Simulation summary

ZrNiAl-type SnPdYb / DFT (r2SCAN) / E_f -0.88 eV atom⁻¹